Simulation summary

With DFT-PBEsol, we obtain for the (110) cubic AlCoCuRu surface [F-43m, cubic] (4.1 Å film) a mean distance to the nearest neighbour of 2.488 Å, a distance between the film's outermost nuclei of 2.628 Å and a shortest distance between two atoms of 2.482 Å.
Calculations on the (100) tetragonal CuGaO<sub>3</sub>SSr<sub>2</sub> surface [P4/nmm, tetragonal] (3.8 Å film) with DFT-r2SCAN yield a mean distance to the nearest neighbour of 2.107 Å, a distance between the film's outermost nuclei of 4.865 Å and a shortest distance between two atoms of 1.836 Å.
With DFT-HSE06, we obtain for the (010) monoclinic Al<sub>4</sub>AsGaP<sub>4</sub> surface [Cm, monoclinic] (7.8 Å film) a mean distance to the nearest neighbour of 2.340 Å, a distance between the film's outermost nuclei of 6.460 Å and a shortest distance between two atoms of 2.314 Å.
Calculations on the (110) surface of PtAl3 [Pnma] (7.6 Å film) with DFT-r2SCAN yield a mean distance to the nearest neighbour of 2.516 Å, a distance between the film's outermost nuclei of 6.045 Å and a shortest distance between two atoms of 2.432 Å.
With DFT-r2SCAN, we obtain for the (11-20) trigonal Al<sub>3</sub>NiPt surface [P3m1, trigonal] (4.1 Å film) a mean distance to the nearest neighbour of 2.458 Å, a distance between the film's outermost nuclei of 2.119 Å and a shortest distance between two atoms of 2.431 Å.
With DFT-r2SCAN, we obtain for the (010) orthorhombic CoSe<sub>2</sub> surface [Pnnm, orthorhombic] (11.4 Å film) a mean distance to the nearest neighbour of 2.319 Å, a distance between the film's outermost nuclei of 10.40 Å and a shortest distance between two atoms of 2.236 Å.
With DFT-HSE06, we obtain for the (10-10) hexagonal CsI<sub>3</sub>Mg surface [P6<sub>3</sub>/mmc, hexagonal] (21.1 Å film) a mean distance to the nearest neighbour of 3.140 Å, a distance between the film's outermost nuclei of 19.07 Å and a shortest distance between two atoms of 2.880 Å.
With DFT-PBEsol, we obtain for the (010) surface of Pt5Ni [Cmmm] (11.6 Å film) a mean distance to the nearest neighbour of 2.664 Å, a distance between the film's outermost nuclei of 9.461 Å and a shortest distance between two atoms of 2.644 Å.
Calculations on the (001) orthorhombic AuIn<sub>5</sub>Pd<sub>6</sub> surface [Immm, orthorhombic] (13.6 Å film) with DFT-r2SCAN yield a mean distance to the nearest neighbour of 2.769 Å, a distance between the film's outermost nuclei of 11.92 Å and a shortest distance between two atoms of 2.709 Å.
Calculations on a 2D sheet of monoclinic S<sub>4</sub>Se<sub>2</sub>Sn<sub>2</sub>V [C2/m, monoclinic] (2 layers) with r²SCAN+D3(BJ) yield a mean distance to the nearest neighbour of 2.489 Å, a height between the outermost atoms of 9.350 Å and a mean spacing of the layers of 5.927 Å.
With DFT-PBEsol, we obtain for the (100) orthorhombic GaIn<sub>4</sub>SeTe<sub>4</sub> surface [Imm2, orthorhombic] (8.5 Å film) a mean distance to the nearest neighbour of 2.845 Å, a distance between the film's outermost nuclei of 7.384 Å and a shortest distance between two atoms of 2.589 Å.
With DFT-PBEsol, we obtain for a thin (100)-oriented layer of La<sub>3</sub>PtTe<sub>2</sub> (about 9 Å thick (on the ordered crystal's own axes), with Se for the outermost Te) a mean distance to the nearest neighbour of 2.924 Å, a height between the outermost atoms of 6.899 Å and a distance from a replaced site to the nearest atom of the rest of the film of 2.982 Å.
With DFT-HSE06, we obtain for the (001) Li<sub>2</sub>O<sub>4</sub>W-IV surface [C2/c, monoclinic] (12.5 Å film) a mean distance to the nearest neighbour of 1.853 Å, a distance between the film's outermost nuclei of 12.01 Å and a shortest distance between two atoms of 1.766 Å.
Calculations on the (100) surface of Mg2InBi [Pmmn] (10.6 Å film) with DFT-r2SCAN (remark: doubtful: the cells may differ in a second way, such as a distortion that only some of them made, so their differences needn't come from the stated change) yield a mean distance to the nearest neighbour of 3.114 Å, a distance between the film's outermost nuclei of 8.056 Å and a shortest distance between two atoms of 3.081 Å.
Calculations on the (100) orthorhombic Pd<sub>3</sub>Ti<sub>2</sub> surface [Cmcm, orthorhombic] (14.1 Å film) with DFT-r2SCAN yield a mean distance to the nearest neighbour of 2.627 Å, a distance between the film's outermost nuclei of 12.81 Å and a shortest distance between two atoms of 2.610 Å.
Calculations on the (110) tetragonal AsAuSr surface [I4<sub>1</sub>md, tetragonal] (4.6 Å film) with DFT-r2SCAN yield a mean distance to the nearest neighbour of 2.709 Å, a distance between the film's outermost nuclei of 3.551 Å and a shortest distance between two atoms of 2.472 Å.
Calculations on the (010) monoclinic C<sub>2</sub>Mo<sub>3</sub>N<sub>2</sub>Zr surface [C2/m, monoclinic] (7.4 Å film) with DFT-r2SCAN yield a mean distance to the nearest neighbour of 2.074 Å, a distance between the film's outermost nuclei of 6.260 Å and a shortest distance between two atoms of 1.981 Å.
Calculations on the (11-20) rhombohedral InSTi<sub>2</sub> surface [R3m, rhombohedral] (5.0 Å film) with DFT-PBEsol yield a mean distance to the nearest neighbour of 2.428 Å, a distance between the film's outermost nuclei of 3.894 Å and a shortest distance between two atoms of 2.302 Å.
With DFT-r2SCAN, we obtain for the (100) tetragonal IrPd<sub>2</sub>Zn<sub>5</sub> surface [I4/mmm, tetragonal] (7.8 Å film) a mean distance to the nearest neighbour of 2.560 Å, a distance between the film's outermost nuclei of 6.039 Å and a shortest distance between two atoms of 2.482 Å.
With DFT-r2SCAN, we obtain for the (101) tetragonal Ag<sub>4</sub>Cu surface [P4/mmm, tetragonal] (8.4 Å film) a mean distance to the nearest neighbour of 2.695 Å, a distance between the film's outermost nuclei of 7.662 Å and a shortest distance between two atoms of 2.427 Å.
With DFT-r2SCAN, we obtain for the (10-10) surface of SrPdIn [P-62m] (13.0 Å film) a mean distance to the nearest neighbour of 2.924 Å, a distance between the film's outermost nuclei of 11.97 Å and a shortest distance between two atoms of 2.750 Å.
With DFT-r2SCAN, we obtain for the (11-20) rhombohedral HgS<sub>2</sub>Sn surface [R-3m, rhombohedral] (5.4 Å film) a mean distance to the nearest neighbour of 2.651 Å, a distance between the film's outermost nuclei of 4.010 Å and a shortest distance between two atoms of 2.342 Å.
Calculations on the (001) monoclinic AlAu<sub>3</sub>Pd surface [C2/m, monoclinic] (18.4 Å film) with DFT-r2SCAN yield a mean distance to the nearest neighbour of 2.613 Å, a distance between the film's outermost nuclei of 17.46 Å and a shortest distance between two atoms of 2.511 Å.
With DFT-PBEsol, we obtain for a thin (100)-oriented layer of GeNi<sub>3</sub> (about 9 Å thick, with Pd for the outermost Ni) a mean distance to the nearest neighbour of 2.442 Å, a height between the outermost atoms of 7.650 Å and a distance from a replaced site to the nearest atom of the rest of the film of 2.362 Å.